First-principles data

We ran DD-PBE0 on HSE06 geometries on a pair made of substitutional S on the As site and the Ga vacancy in cubic GaAs (charge 0, spin 1, about Cs symmetry, nucleus: As with 4 Ga at 2.45 to 2.47 Å, 4.07 Å from the atom with the most spin, mean of 2 alike) (remark: the ground state is unsure) and found that its CQ(⁷⁵As) is 9.39 MHz and its N↑ − N↓ in the atom's Voronoi cell is 0.041 electrons.